First-principles data

When HfGeO4(112) on InGaSb2(100) [zincblende (110)] is calculated with r2SCAN+rVV10, the work per unit area to separate the interface into two free surfaces is 0.927 J/m², the shortest interfacial contact distance is 1.87 Å and the interface dipole potential is 1.34 eV.